Relaxed structures from a DFT study of C on S's site in Ge4SeS3 (P-1)

They can include metastable forms and reference structures, such as a clean host or a free molecule. Learned potentials proposed many of the starting structures, and made any amorphous part.

A periodic cell (CGe32S23Se8, charge -2), relaxed in r2SCAN+rVV10 with forces of up to 0.19 eV/Å left:
64
Lattice="2.3529 -11.3034 -0.0003 -11.5463 -0.0593 -0.0006 -3.515 2.8268 -10.6645" pbc="T T T"
Ge -6.845 -7.448 -9.479
Ge -13.797 -1.737 -9.504
Ge -11.52 0.986 -9.471
Ge -10.268 -4.668 -9.389
Ge -4.505 -4.57 -9.414
Ge -7.984 -1.797 -9.43
Ge -1.029 -7.48 -9.341
S -13.859 0.615 -9.213
Ge -5.561 1.001 -9.183
S -9.222 -7.888 -9.104
S -3.398 -7.878 -9.054
S -12.643 -5.086 -9.095
S -6.891 -5.024 -9.095
S -10.367 -2.247 -9.113
S -4.631 -2.142 -9.086
S -8.016 0.609 -9.089
S -10.959 0.597 -7.086
Se -6.319 -7.832 -6.969
S -9.723 -5.068 -7.033
S -3.959 -5.016 -7.042
Se -1.764 -2.047 -6.992
Se -7.505 -2.18 -6.936
Se -0.554 -7.716 -6.85
S -5.248 0.637 -6.827
Ge -9.607 -7.493 -6.714
Ge -3.814 -7.411 -6.711
Ge -7.362 -4.696 -6.728
Ge -1.585 -4.611 -6.716
Ge -10.814 -1.773 -6.744
Ge -4.98 -1.74 -6.676
Ge -8.575 0.939 -6.732
Ge -0.942 -9.859 -5.281
Ge -9.875 -9.59 -3.977
Ge -3.954 -9.426 -4.013
Ge -1.97 -6.954 -4.015
Ge -7.671 -6.815 -3.972
Ge -11.059 -3.947 -4.032
Ge -5.279 -3.889 -3.985
Ge -8.819 -1.138 -4.013
Ge -3.041 -1.118 -3.968
Se -10.942 -6.46 -3.797
Se -6.331 -0.745 -3.768
S -7.473 -9.207 -3.689
C -1.962 -9.001 -3.734
Se -5.155 -6.417 -3.745
S -8.678 -3.553 -3.702
S -2.899 -3.548 -3.709
Se -12.112 -0.781 -3.71
Ge -1.468 -9.391 -1.798
S 1.041 -9.168 -1.709
S 0.021 -3.577 -1.66
S -3.506 -0.565 -1.69
S -4.594 -9.183 -1.591
S -8.067 -6.391 -1.608
S -2.295 -6.325 -1.598
S -5.756 -3.539 -1.619
S -9.188 -0.723 -1.625
Ge -2.384 -3.919 -1.365
Ge -6.988 -9.602 -1.343
Ge -10.481 -6.834 -1.324
Ge -8.151 -3.969 -1.34
Ge -5.831 -1.093 -1.307
Ge -4.653 -6.778 -1.229
Ge -11.504 -1.253 -1.096

A periodic cell (CGe32S23Se8, charge +2), relaxed in r2SCAN+rVV10 with forces of up to 0.19 eV/Å left:
64
Lattice="2.3529 -11.3034 -0.0003 -11.5463 -0.0593 -0.0006 -3.515 2.8268 -10.6645" pbc="T T T"
Ge -4.712 -4.683 -9.553
Ge -6.89 -7.377 -9.47
Ge -2.226 -1.843 -9.473
Ge -5.776 0.951 -9.476
Ge -1.019 -7.523 -9.387
Ge -8.084 -1.807 -9.428
Ge -11.421 0.99 -9.391
Ge -10.303 -4.693 -9.349
S -4.659 -2.295 -9.248
S -3.39 -7.982 -9.138
S -9.224 -7.887 -9.079
S -12.676 -5.169 -9.075
S -7.015 -4.986 -9.056
S -10.456 -2.256 -9.097
S -13.818 0.534 -9.134
S -8.12 0.642 -9.101
S -4.027 -5.123 -7.249
S -5.149 0.508 -7.198
Se -6.363 -7.812 -7.009
S -9.793 -5.088 -6.991
Se -1.793 -2.208 -6.956
S -10.938 0.572 -7.033
Se -0.536 -7.914 -6.88
Se -7.571 -2.128 -6.925
Ge -3.856 -7.491 -6.777
Ge -1.701 -4.742 -6.761
Ge -5.049 -1.869 -6.842
Ge -2.78 0.848 -6.804
Ge -9.552 -7.492 -6.699
Ge -10.803 -1.843 -6.737
Ge -8.562 0.97 -6.712
Ge -7.432 -4.649 -6.642
Ge -1.665 -7.028 -4.178
Ge -9.9 -9.574 -4.069
Ge -2.977 -1.146 -4.08
Ge -7.699 -6.698 -4.011
Ge -11.062 -3.832 -3.976
Ge -8.806 -0.949 -3.951
Ge -5.238 -3.765 -3.934
Se -5.183 -6.312 -3.778
S -7.576 -9.124 -3.71
Se -10.882 -6.38 -3.686
S -8.688 -3.401 -3.659
Se -12.054 -0.789 -3.749
Se -6.274 -0.427 -3.675
Ge -3.874 -9.172 -3.518
S -2.861 -3.478 -3.517
C -2.137 -8.409 -2.626
S -2.464 -6.887 -1.733
S -3.474 -0.501 -1.652
S 1.187 -9.145 -1.641
S -8.04 -6.314 -1.607
S 0.057 -3.455 -1.557
S -5.773 -3.405 -1.598
S -9.244 -0.601 -1.58
S -4.922 -9.031 -1.423
Ge -7.25 -9.513 -1.321
Ge -1.085 -9.515 -1.291
Ge -4.864 -6.66 -1.257
Ge -8.155 -3.856 -1.32
Ge -10.386 -6.787 -1.215
Ge -11.569 -1.09 -1.228
Ge -5.842 -0.984 -1.239
Ge -2.222 -3.854 -1.135

A periodic cell (CGe32S23Se8, charge +2, atomic moments summing to 1.2 μB), relaxed in r2SCAN+rVV10 with forces of up to 0.11 eV/Å left:
64
Lattice="2.3529 -11.3034 -0.0003 -11.5463 -0.0593 -0.0006 -3.515 2.8268 -10.6645" pbc="T T T"
Ge -12.489 -7.428 -9.45
Ge -6.942 -7.312 -9.52
Ge -8.09 -1.764 -9.451
Ge -2.286 -1.735 -9.493
Ge -5.72 0.915 -9.481
Ge -10.318 -4.613 -9.363
Ge -4.704 -4.447 -9.354
Ge -11.43 1.022 -9.409
S -3.394 -7.882 -9.236
S -4.703 -2.03 -9.177
S -13.843 0.608 -9.166
S -8.111 0.665 -9.158
S -9.258 -7.839 -9.118
S -7.005 -4.895 -9.075
S -10.457 -2.196 -9.101
S -12.693 -5.044 -9.044
S -4.053 -4.97 -7.107
S -5.205 0.72 -7.114
Se -0.6 -7.817 -6.962
Se -6.427 -7.748 -7.024
S -9.791 -5.026 -7.01
Se -1.79 -2.132 -6.965
S -10.959 0.643 -7.047
Se -7.587 -2.062 -6.943
Ge -3.968 -7.346 -6.795
Ge -5.09 -1.661 -6.762
Ge -8.578 1.028 -6.771
Ge -2.812 0.979 -6.815
Ge -9.628 -7.438 -6.727
Ge -1.662 -4.654 -6.696
Ge -7.438 -4.589 -6.653
Ge -10.808 -1.762 -6.743
Ge -2.949 -1.255 -4.253
Ge -11.131 -3.934 -4.065
Ge -5.331 -3.892 -4.088
Ge -7.785 -6.744 -4.031
Ge -8.87 -0.967 -4.043
Ge -10 -9.586 -3.895
Ge -2.147 -6.946 -3.938
Se -11.118 -6.51 -3.796
Se -5.238 -6.431 -3.817
S -2.914 -3.609 -3.775
S -8.747 -3.423 -3.783
Se -12.044 -0.8 -3.759
Se -6.247 -0.448 -3.841
S -7.638 -9.144 -3.694
Ge -2.926 -9.569 -3.037
S -3.535 -0.756 -1.757
C -1.644 -10.404 -1.746
S -8.153 -6.245 -1.68
S -5.846 -3.557 -1.738
S 0.011 -3.558 -1.664
S -2.394 -6.379 -1.608
S -9.215 -0.66 -1.648
S -4.617 -9.054 -1.467
Ge -7.026 -9.568 -1.351
S 1.324 -9.024 -1.432
Ge -2.378 -3.938 -1.392
Ge -8.25 -3.841 -1.445
Ge -5.918 -1.201 -1.385
Ge -4.79 -6.656 -1.279
Ge -10.486 -6.645 -1.318
Ge -11.572 -1.194 -1.255
Ge -0.711 -9.354 -0.36

A periodic cell (CGe32S23Se8, charge -1, atomic moments summing to 0.7 μB), relaxed in r2SCAN+rVV10 with forces of up to 0.21 eV/Å left:
64
Lattice="2.3529 -11.3034 -0.0003 -11.5463 -0.0593 -0.0006 -3.515 2.8268 -10.6645" pbc="T T T"
Ge -6.849 -7.435 -9.484
Ge -13.799 -1.758 -9.517
Ge -11.508 0.99 -9.486
Ge -10.245 -4.698 -9.36
Ge -4.512 -4.573 -9.407
Ge -7.966 -1.801 -9.411
Ge -1.033 -7.504 -9.327
S -13.858 0.611 -9.246
Ge -5.566 1.012 -9.188
S -9.227 -7.886 -9.093
S -12.623 -5.125 -9.07
S -6.901 -5.013 -9.094
S -10.349 -2.269 -9.098
S -4.628 -2.142 -9.069
S -7.997 0.615 -9.06
S -3.398 -7.879 -9.049
S -10.961 0.592 -7.1
Se -6.335 -7.816 -6.975
S -9.704 -5.104 -6.996
S -3.97 -5.004 -7.035
Se -1.755 -2.048 -7.01
Se -7.476 -2.173 -6.916
Se -0.549 -7.754 -6.807
S -5.173 0.642 -6.805
Ge -9.583 -7.526 -6.703
Ge -3.835 -7.398 -6.697
Ge -7.337 -4.704 -6.716
Ge -1.6 -4.598 -6.696
Ge -10.805 -1.779 -6.744
Ge -4.951 -1.75 -6.663
Ge -8.597 0.958 -6.709
Ge -0.989 -9.828 -5.291
Ge -9.885 -9.654 -4.007
Ge -3.974 -9.436 -4.021
Ge -1.962 -6.937 -4.022
Ge -7.686 -6.802 -3.995
Ge -11.071 -3.936 -4.028
Ge -5.299 -3.873 -4.003
Ge -8.837 -1.135 -4.018
Ge -2.97 -1.094 -4.007
Se -10.976 -6.454 -3.771
Se -5.176 -6.4 -3.75
Se -6.346 -0.721 -3.771
S -7.52 -9.207 -3.722
C -1.981 -8.991 -3.749
S -8.687 -3.55 -3.706
S -2.91 -3.506 -3.743
Se -12.08 -0.805 -3.681
Ge -1.456 -9.397 -1.791
S 1.033 -9.166 -1.757
S -3.513 -0.555 -1.751
S -4.62 -9.177 -1.618
S -8.076 -6.388 -1.629
S -2.318 -6.312 -1.627
S 0.025 -3.593 -1.646
S -5.759 -3.525 -1.634
S -9.17 -0.717 -1.616
Ge -7.007 -9.601 -1.358
Ge -8.152 -3.965 -1.35
Ge -2.386 -3.899 -1.379
Ge -10.476 -6.833 -1.308
Ge -5.833 -1.087 -1.316
Ge -4.673 -6.766 -1.242
Ge -11.451 -1.292 -0.987

A periodic cell (CGe32S23Se8, charge +1, atomic moments summing to 0.7 μB), relaxed in r2SCAN+rVV10 with forces of up to 0.16 eV/Å left:
64
Lattice="2.3529 -11.3034 -0.0003 -11.5463 -0.0593 -0.0006 -3.515 2.8268 -10.6645" pbc="T T T"
Ge -6.806 -7.42 -9.394
Ge -1.089 -7.423 -9.405
Ge -10.315 -4.625 -9.376
Ge -8.008 -1.784 -9.374
Ge -2.246 -1.808 -9.436
Ge -11.413 1.014 -9.37
Ge -4.484 -4.679 -9.299
Ge -5.677 0.999 -9.306
S -12.706 -5.087 -9.052
S -4.617 -2.264 -9.089
S -10.411 -2.212 -9.067
S -13.816 0.563 -9.102
S -9.198 -7.867 -9.049
S -3.426 -7.891 -9.009
S -6.889 -5.001 -9.04
S -8.06 0.648 -9.015
S -9.774 -5.044 -7.033
S -10.93 0.618 -7.006
S -5.1 0.571 -7.004
Se -0.491 -7.892 -6.882
Se -6.353 -7.779 -6.879
S -3.984 -5.074 -6.939
Se -7.524 -2.131 -6.874
Se -1.747 -2.145 -6.917
Ge -2.707 0.859 -6.753
Ge -9.515 -7.433 -6.695
Ge -7.415 -4.654 -6.672
Ge -1.611 -4.68 -6.681
Ge -10.769 -1.793 -6.703
Ge -5.004 -1.828 -6.72
Ge -3.863 -7.466 -6.647
Ge -8.563 0.996 -6.647
Ge -1.676 -7.025 -4.602
Ge -2.989 -1.211 -4.058
Ge -9.993 -9.516 -3.998
Ge -7.718 -6.729 -3.953
Ge -5.327 -3.901 -4.02
Ge -11.163 -3.769 -3.956
Ge -8.753 -0.982 -3.932
Se -10.939 -6.322 -3.819
S -2.919 -3.622 -3.777
Se -12.038 -0.736 -3.794
Ge -3.971 -9.254 -3.741
Se -5.195 -6.414 -3.655
S -8.776 -3.414 -3.653
Se -6.181 -0.531 -3.7
S -7.654 -9.134 -3.65
C -2.167 -8.416 -3.19
S -2.304 -7.12 -1.922
S -5.84 -3.518 -1.652
S 0.989 -9.049 -1.642
S -8.166 -6.295 -1.601
S -0.148 -3.364 -1.581
S -3.26 -1.06 -1.601
S -9.22 -0.631 -1.572
Ge -1.389 -9.449 -1.545
S -4.828 -9.16 -1.523
Ge -2.578 -3.455 -1.368
Ge -7.188 -9.554 -1.295
Ge 0.971 -6.648 -1.322
Ge -8.228 -3.874 -1.321
Ge -11.602 -1.037 -1.29
Ge -4.627 -6.823 -1.177
Ge -5.684 -1.139 -1.239

A periodic cell (CGe32S23Se8, charge +4), relaxed in r2SCAN+rVV10 with forces of up to 0.12 eV/Å left:
64
Lattice="2.3529 -11.3034 -0.0003 -11.5463 -0.0593 -0.0006 -3.515 2.8268 -10.6645" pbc="T T T"
Ge -4.82 -4.358 -9.855
Ge -12.616 -7.287 -9.658
Ge -13.807 -1.776 -9.557
Ge -8.125 -1.785 -9.465
Ge -11.395 0.938 -9.454
Ge -10.324 -4.601 -9.388
Ge -5.67 0.836 -9.417
S -9.133 -7.89 -9.242
Ge -6.94 -7.262 -9.236
S -7.03 -4.965 -9.16
S -4.677 -2.063 -9.227
S -13.804 0.658 -9.219
S -3.388 -7.983 -9.088
S -12.676 -4.944 -9.057
S -10.472 -2.191 -9.064
S -8.09 0.622 -9.084
S -4.077 -4.951 -7.521
Se -0.584 -7.78 -7.071
S -5.136 0.628 -7.082
Se -6.352 -7.806 -6.962
S -9.786 -5.056 -7.022
Se -7.546 -2.141 -6.983
Se -1.772 -2.132 -6.956
S -10.842 0.579 -6.968
Ge -2.762 1.041 -6.885
Ge -9.669 -7.434 -6.792
Ge -1.798 -4.685 -6.753
Ge -5.025 -1.794 -6.796
Ge -3.902 -7.186 -6.725
Ge -10.76 -1.889 -6.673
Ge -8.411 0.922 -6.705
Ge -7.433 -4.638 -6.617
Ge -9.549 -9.795 -4.791
Ge -2.827 -1.27 -4.618
Ge -5.37 -3.785 -4.07
Ge -8.817 -1.108 -4.073
Ge -7.738 -6.786 -4.041
Ge -11.26 -3.999 -3.984
Ge -3.859 -9.252 -3.856
Se -11.987 -0.876 -3.873
S -7.421 -9.191 -3.818
Se -5.222 -6.314 -3.83
S -8.827 -3.563 -3.782
S -2.955 -3.563 -3.814
Se -6.279 -0.535 -3.821
Se 0.262 -6.623 -3.602
Ge -1.656 -7.936 -2.558
S -8.068 -6.331 -1.681
S -5.86 -3.484 -1.714
S -9.204 -0.731 -1.698
S -4.638 -9.083 -1.613
S -0.098 -3.453 -1.635
S -3.626 -0.638 -1.557
Ge -8.231 -3.889 -1.467
Ge -7.006 -9.639 -1.445
S -2.584 -6.168 -1.354
Ge -2.516 -3.655 -1.432
Ge -5.999 -1.096 -1.392
Ge -4.957 -6.664 -1.288
Ge -10.368 -6.58 -1.251
Ge -11.591 -1.091 -1.34
S 0.939 -8.887 -1.126
C -0.764 -8.621 -0.784
Ge -1.417 -10.352 -0.06

A periodic cell (CGe32S23Se8, charge +3, atomic moments summing to 0.7 μB), relaxed in r2SCAN+rVV10 with forces of up to 0.11 eV/Å left:
64
Lattice="2.3529 -11.3034 -0.0003 -11.5463 -0.0593 -0.0006 -3.515 2.8268 -10.6645" pbc="T T T"
Ge -4.7 -4.343 -9.985
Ge -12.674 -7.229 -9.72
Ge -2.361 -1.637 -9.519
Ge -10.35 -4.608 -9.371
Ge -8.1 -1.812 -9.429
Ge -5.617 0.817 -9.381
Ge -11.394 0.942 -9.43
Ge -6.911 -7.262 -9.267
S -9.109 -7.899 -9.25
S -6.999 -4.988 -9.181
S -4.739 -1.864 -9.174
S -13.801 0.72 -9.184
S -3.401 -7.913 -9.107
S -10.464 -2.196 -9.056
S -8.056 0.589 -9.074
S -12.711 -4.906 -9.048
S -4.08 -4.904 -7.338
Se -0.58 -7.727 -7.1
Se -6.323 -7.816 -6.985
S -9.764 -5.054 -7.019
Se -7.538 -2.167 -6.957
S -10.837 0.589 -6.958
S -5.152 0.734 -7.023
Se -1.786 -2.088 -6.936
Ge -2.773 1.112 -6.85
Ge -9.667 -7.425 -6.806
Ge -5.023 -1.706 -6.792
Ge -3.88 -7.142 -6.695
Ge -7.376 -4.678 -6.697
Ge -1.788 -4.651 -6.702
Ge -10.774 -1.877 -6.674
Ge -8.394 0.927 -6.708
Ge -9.557 -9.781 -4.755
Ge -2.861 -1.255 -4.589
Ge -5.374 -3.826 -4.092
Ge -8.824 -1.121 -4.064
Ge -7.741 -6.794 -4.028
Ge -11.269 -3.999 -3.979
Ge -3.914 -9.268 -3.886
Se -12 -0.868 -3.862
S -7.427 -9.193 -3.794
Se -5.221 -6.351 -3.798
S -8.846 -3.573 -3.758
S -2.965 -3.561 -3.8
Se -6.287 -0.567 -3.812
Se 0.252 -6.626 -3.636
Ge -1.665 -7.993 -2.657
S -8.091 -6.344 -1.666
S -5.883 -3.523 -1.73
S -9.217 -0.738 -1.686
S -4.612 -9.107 -1.612
S -0.113 -3.453 -1.622
S -3.613 -0.77 -1.55
Ge -6.986 -9.648 -1.418
S -2.547 -6.206 -1.396
Ge -8.253 -3.907 -1.445
Ge -2.529 -3.681 -1.415
Ge -5.994 -1.151 -1.384
S 0.975 -8.959 -1.257
Ge -10.397 -6.637 -1.261
Ge -11.611 -1.081 -1.333
Ge -4.916 -6.694 -1.249
C -0.757 -8.744 -0.973
Ge -1.402 -10.391 -0.131

A periodic cell (CGe32S23Se8, charge -2), relaxed in r2SCAN+rVV10 with forces of up to 0.10 eV/Å left:
64
Lattice="2.3529 -11.3034 -0.0003 -11.5463 -0.0593 -0.0006 -3.515 2.8268 -10.6645" pbc="T T T"
Ge -12.522 -7.241 -9.476
Ge -10.505 -4.762 -9.458
Ge -8.098 -1.773 -9.468
Ge -6.922 -7.417 -9.42
Ge -4.571 -4.623 -9.418
Ge -2.238 -1.725 -9.415
Ge -11.487 1.081 -9.372
Ge -5.707 1.089 -9.406
C -12.502 -5.196 -9.2
S -3.458 -7.831 -9.115
S -6.98 -4.996 -9.114
S -10.435 -2.19 -9.111
S -4.61 -2.202 -9.128
S -13.879 0.647 -9.117
S -8.111 0.663 -9.093
S -9.27 -7.835 -9.017
Ge -1.424 -4.794 -7.248
S -3.904 -5.017 -7.15
S -9.805 -4.995 -7.03
Se -1.736 -2.216 -6.998
Se -7.538 -2.141 -6.972
S -5.164 0.632 -7.048
S -10.981 0.653 -7.017
Se -6.394 -7.771 -6.933
Se -0.629 -7.776 -6.937
Ge -3.854 -7.393 -6.783
Ge -7.43 -4.668 -6.755
Ge -10.811 -1.776 -6.767
Ge -5.025 -1.769 -6.76
Ge -2.786 1.007 -6.755
Ge -8.611 1.016 -6.734
Ge -9.725 -7.34 -6.532
Ge -4.111 -9.477 -3.972
Ge -1.803 -6.729 -4.03
Ge -11.089 -3.986 -4.029
Ge -5.312 -3.849 -3.979
Ge -8.892 -1.142 -3.956
Ge -3.099 -1.106 -3.967
Ge -9.979 -9.482 -3.852
Ge -7.774 -6.712 -3.821
Se -5.195 -6.359 -3.769
Se -12.153 -0.751 -3.769
Se -6.378 -0.707 -3.758
S -1.741 -9.151 -3.654
Se -10.905 -6.43 -3.679
S -2.943 -3.502 -3.683
S -7.599 -9.12 -3.625
S -8.715 -3.533 -3.65
S -4.63 -9.148 -1.609
S -2.3 -6.316 -1.638
S -5.798 -3.488 -1.602
S -0.018 -3.498 -1.63
S -9.287 -0.669 -1.596
S -3.511 -0.677 -1.596
S 1.165 -9.267 -1.474
S -7.969 -6.309 -1.449
Ge -7.009 -9.559 -1.29
Ge -1.213 -9.542 -1.27
Ge -4.674 -6.706 -1.265
Ge -8.196 -3.927 -1.267
Ge -2.382 -3.915 -1.325
Ge -5.872 -1.086 -1.261
Ge -0.131 -1.072 -1.252
Ge -9.997 -7.175 -0.072

A periodic cell (CGe32S23Se8), relaxed in r2SCAN+rVV10 with forces of up to 0.11 eV/Å left:
64
Lattice="2.3529 -11.3034 -0.0003 -11.5463 -0.0593 -0.0006 -3.515 2.8268 -10.6645" pbc="T T T"
Ge -4.641 -4.545 -9.559
Ge -2.325 -1.673 -9.53
Ge -6.824 -7.445 -9.399
Ge -12.547 -7.278 -9.416
Ge -10.476 -4.74 -9.38
Ge -8.095 -1.786 -9.441
Ge -5.691 1.084 -9.381
Ge -11.444 0.993 -9.334
S -9.188 -7.893 -9.056
S -3.427 -7.805 -9.108
S -6.949 -5.015 -9.086
S -10.456 -2.233 -9.082
S -4.681 -2.136 -9.109
S -13.862 0.637 -9.07
S -8.095 0.652 -9.075
C -12.354 -5.324 -8.939
Ge -1.788 -4.471 -7.618
S -3.914 -5.014 -7.121
S -9.732 -5.069 -7.024
S -10.935 0.585 -6.98
S -5.19 0.675 -7.009
Se -6.301 -7.778 -6.91
Se -0.541 -7.794 -6.93
Se -1.738 -2.198 -6.92
Se -7.568 -2.136 -6.938
Ge -3.76 -7.451 -6.772
Ge -9.58 -7.456 -6.691
Ge -7.399 -4.668 -6.704
Ge -10.724 -1.834 -6.735
Ge -5.068 -1.724 -6.712
Ge -8.551 0.985 -6.701
Ge -2.799 1.005 -6.701
Ge -9.912 -9.559 -3.951
Ge -4.152 -9.5 -3.945
Ge -7.691 -6.771 -3.932
Ge -1.919 -6.726 -3.926
Ge -11.097 -3.894 -3.925
Ge -5.304 -3.859 -3.915
Ge -8.881 -1.119 -3.923
Ge -3.089 -1.113 -3.906
S -1.769 -9.13 -3.652
Se -10.947 -6.43 -3.713
Se -5.181 -6.376 -3.709
Se -12.128 -0.783 -3.699
Se -6.367 -0.724 -3.723
S -7.55 -9.17 -3.635
S -8.724 -3.531 -3.631
S -2.934 -3.505 -3.594
S -4.619 -9.172 -1.574
S 1.149 -9.148 -1.576
S -8.077 -6.357 -1.551
S -5.817 -3.51 -1.554
S -9.242 -0.696 -1.554
S -3.491 -0.654 -1.55
S -2.298 -6.331 -1.536
S -0.002 -3.507 -1.537
Ge -7.008 -9.574 -1.256
Ge -1.246 -9.539 -1.298
Ge -8.2 -3.928 -1.274
Ge -10.444 -6.8 -1.238
Ge -4.702 -6.765 -1.189
Ge -2.403 -3.9 -1.238
Ge -11.609 -1.11 -1.181
Ge -5.871 -1.085 -1.218

A periodic cell (CGe32S23Se8, charge +2), relaxed in r2SCAN+rVV10 with forces of up to 0.21 eV/Å left:
64
Lattice="2.3529 -11.3034 -0.0003 -11.5463 -0.0593 -0.0006 -3.515 2.8268 -10.6645" pbc="T T T"
Ge -10.679 -4.286 -9.95
Ge -4.604 -4.518 -9.594
Ge -8.031 -1.691 -9.506
Ge -2.319 -1.729 -9.516
Ge -6.76 -7.488 -9.404
Ge -11.425 0.972 -9.355
Ge -5.534 1.072 -9.337
Ge -12.175 -7.245 -9.196
S -9.144 -7.915 -9.056
S -3.153 -7.804 -9.083
S -6.961 -5.046 -9.142
S -4.681 -2.152 -9.111
S -10.428 -2.091 -9.136
S -13.852 0.589 -9.082
S -7.992 0.684 -9.078
C -11.73 -5.252 -8.433
S -10.259 -5.237 -7.306
S -3.787 -5.032 -7.263
Ge -1.535 -4.589 -7.02
Se -7.593 -2.187 -7.008
Se -1.725 -2.174 -6.98
S -10.897 0.624 -6.985
S -5.134 0.591 -6.974
Se -6.19 -7.746 -6.915
Ge -7.758 -4.683 -6.947
Se -0.422 -7.962 -6.825
Ge -3.661 -7.419 -6.799
Ge -9.527 -7.499 -6.697
Ge -10.765 -1.783 -6.693
Ge -5.056 -1.828 -6.708
Ge -2.737 0.833 -6.694
Ge -8.487 1.002 -6.707
Ge -4.146 -9.518 -3.983
Ge -2.007 -6.709 -3.952
Ge -9.911 -9.547 -3.933
Ge -7.699 -6.822 -3.889
Ge -11.167 -3.878 -3.945
Ge -5.394 -3.871 -3.919
Ge -8.887 -1.117 -3.933
Ge -3.128 -1.084 -3.922
Se -6.365 -0.753 -3.75
S -1.788 -9.109 -3.655
Se -11.023 -6.4 -3.715
Se -12.146 -0.763 -3.709
S -7.532 -9.184 -3.574
Se -5.232 -6.396 -3.574
S -8.784 -3.533 -3.633
S -3.033 -3.487 -3.6
S -4.585 -9.22 -1.573
S 1.108 -9.115 -1.574
S -5.897 -3.503 -1.575
S -0.092 -3.48 -1.577
S -3.494 -0.649 -1.567
S -2.376 -6.301 -1.533
S -9.239 -0.715 -1.549
S -8.247 -6.337 -1.442
Ge -1.265 -9.55 -1.303
Ge 0.909 -6.744 -1.259
Ge -8.295 -3.814 -1.277
Ge -2.488 -3.85 -1.256
Ge -6.953 -9.622 -1.247
Ge -11.647 -1.102 -1.211
Ge -5.885 -1.066 -1.245
Ge -4.695 -6.856 -1.126

A periodic cell (CGe32S23Se8, charge -1, atomic moments summing to 0.7 μB), relaxed in r2SCAN+rVV10 with forces of up to 0.13 eV/Å left:
64
Lattice="2.3529 -11.3034 -0.0003 -11.5463 -0.0593 -0.0006 -3.515 2.8268 -10.6645" pbc="T T T"
Ge -12.523 -7.255 -9.472
Ge -4.563 -4.582 -9.457
Ge -8.081 -1.781 -9.473
Ge -2.289 -1.728 -9.46
Ge -6.898 -7.429 -9.428
Ge -10.492 -4.714 -9.447
Ge -11.483 1.07 -9.391
Ge -5.683 1.062 -9.41
C -12.483 -5.197 -9.205
S -3.412 -7.841 -9.123
S -6.943 -4.998 -9.126
S -10.427 -2.225 -9.099
S -4.638 -2.188 -9.122
S -13.886 0.631 -9.138
S -8.098 0.653 -9.103
S -9.247 -7.845 -9.035
S -3.891 -5.028 -7.2
Ge -1.432 -4.78 -7.226
S -9.787 -5 -7.058
Se -1.744 -2.212 -7.055
Se -0.606 -7.771 -6.956
Se -7.539 -2.143 -6.975
S -10.975 0.643 -7.035
S -5.16 0.633 -7.04
Se -6.359 -7.776 -6.945
Ge -3.824 -7.402 -6.788
Ge -7.411 -4.664 -6.762
Ge -2.782 1.003 -6.762
Ge -10.823 -1.774 -6.747
Ge -5.031 -1.764 -6.732
Ge -8.601 1.005 -6.742
Ge -9.699 -7.351 -6.567
Ge -4.099 -9.483 -3.968
Ge -1.834 -6.725 -4.023
Ge -11.113 -3.975 -4.036
Ge -5.355 -3.843 -3.953
Ge -8.885 -1.145 -3.953
Ge -9.953 -9.471 -3.867
Ge -3.107 -1.078 -3.947
Ge -7.793 -6.744 -3.831
Se -6.369 -0.714 -3.751
Se -10.939 -6.415 -3.715
Se -5.236 -6.351 -3.713
S -2.98 -3.482 -3.678
Se -12.148 -0.724 -3.746
S -7.579 -9.138 -3.608
S -1.728 -9.142 -3.636
S -8.732 -3.544 -3.645
S -4.609 -9.165 -1.603
S -2.308 -6.299 -1.63
S -5.845 -3.49 -1.582
S -0.039 -3.502 -1.632
S -9.275 -0.691 -1.589
S -3.511 -0.647 -1.573
S 1.168 -9.197 -1.454
S -8.066 -6.327 -1.436
Ge -6.984 -9.582 -1.264
Ge -1.215 -9.515 -1.256
Ge -8.248 -3.924 -1.271
Ge -2.409 -3.895 -1.332
Ge -4.658 -6.734 -1.222
Ge -5.887 -1.072 -1.243
Ge -0.12 -1.088 -1.242
Ge -9.96 -7.207 -0.059

A periodic cell (CGe32S23Se8, charge +1, atomic moments summing to 0.7 μB), relaxed in r2SCAN+rVV10:
64
Lattice="2.3529 -11.3034 -0.0003 -11.5463 -0.0593 -0.0006 -3.515 2.8268 -10.6645" pbc="T T T"
Ge -4.664 -4.534 -9.6
Ge -2.349 -1.659 -9.587
Ge -6.796 -7.454 -9.408
Ge -12.55 -7.27 -9.412
Ge -10.493 -4.728 -9.39
Ge -8.077 -1.811 -9.443
Ge -5.653 1.061 -9.381
Ge -11.405 0.963 -9.332
S -3.376 -7.814 -9.116
S -6.945 -5.034 -9.073
S -10.457 -2.26 -9.1
S -4.699 -2.13 -9.12
S -13.833 0.642 -9.077
S -8.058 0.634 -9.087
S -9.141 -7.924 -9.033
C -12.361 -5.322 -8.984
Ge -1.819 -4.441 -7.706
S -9.717 -5.103 -7.056
S -3.906 -5.03 -7.143
S -10.898 0.558 -6.983
S -5.161 0.663 -7.011
Se -6.244 -7.812 -6.931
Se -0.5 -7.81 -6.948
Se -7.564 -2.153 -6.935
Se -1.74 -2.211 -6.937
Ge -3.713 -7.454 -6.765
Ge -9.55 -7.477 -6.686
Ge -7.392 -4.683 -6.698
Ge -10.719 -1.863 -6.735
Ge -5.054 -1.744 -6.718
Ge -8.508 0.95 -6.714
Ge -2.773 0.984 -6.72
Ge -9.901 -9.56 -3.944
Ge -4.165 -9.511 -3.945
Ge -7.713 -6.764 -3.91
Ge -1.959 -6.716 -3.907
Ge -11.108 -3.872 -3.907
Ge -5.308 -3.85 -3.905
Ge -8.862 -1.114 -3.927
Ge -3.075 -1.111 -3.907
Se -10.987 -6.414 -3.707
Se -5.208 -6.374 -3.69
Se -12.114 -0.775 -3.671
Se -6.353 -0.725 -3.705
S -1.793 -9.118 -3.626
S -8.728 -3.525 -3.625
S -2.933 -3.503 -3.589
S -7.558 -9.153 -3.537
S -4.637 -9.169 -1.562
S 1.118 -9.133 -1.588
S -3.482 -0.651 -1.551
S -8.112 -6.342 -1.55
S -2.337 -6.324 -1.515
S -5.817 -3.513 -1.543
S -0.008 -3.491 -1.505
S -9.223 -0.69 -1.536
Ge -1.25 -9.546 -1.287
Ge -8.206 -3.912 -1.273
Ge -6.98 -9.601 -1.192
Ge -10.472 -6.789 -1.247
Ge -4.733 -6.762 -1.185
Ge -2.428 -3.883 -1.23
Ge -11.59 -1.097 -1.159
Ge -5.857 -1.088 -1.202
